## NiAl in Pm-3m, S trapped at a vacancy of Ni, S next to 8 Al and 6 Ni
r2SCAN results
d_min(S-Al): 2.54 angstrom
d_min(S-Ni): 2.94 angstrom
S offset from the closest perfect-lattice Ni position (a vacancy): 0.00 angstrom

## θ-CuAl2 (101)[010] STGB containing S substituted for Al, solute coverage of 1.08 nm⁻²
r2SCAN results
remark: a lower structure of the clean boundary exists
minimum S–Al separation: 2.34 angstrom
minimum S–Cu separation: 2.69 angstrom
increase in normal expansion over the pure, solute-free grain boundary: 0.08 angstrom